formula	space group	theory	result
BaZn<sub>2</sub>(BO<sub>3</sub>)<sub>2</sub>	P-1, #2	r2SCAN	shear modulus 25.4 GPa; Young's modulus 68.9 GPa; Poisson ratio 0.36; density 4.34 g/cm³; hydrostatic bulk modulus 65.8 GPa; universal anisotropy index 3.1
Y<sub>2</sub>GeO<sub>4</sub>(CO<sub>3</sub>)	P-1, #2	r2SCAN	elastic constant (C11) 234 GPa; elastic constant (C12) 63.8 GPa; elastic constant (C13) 90.6 GPa; elastic constant (C22) 232 GPa; elastic constant (C23) 90.3 GPa; elastic constant (C33) 225 GPa